DFT results

| formula | space group | theory | result |
|---|---|---|---|
| YAlSe3 | Ama2 | HSE06 | high-frequency dielectric constant 5.09; refractive index 2.26; n_max − n_min 0.274; optical reflectivity at photon energies below Eg 0.149; electronic dipole polarizability 19.9 Å³ per formula unit |
| half-Heusler HfCoBi | F-43m, no. 216 | r2SCAN | maximum Pockels coefficient r_max 0.51 pm/V; (n³r)_max 39.8 pm/V; largest electro-optic n³r normalised to the permittivity along the field 1.50 pm/V; refractive index 4.267 |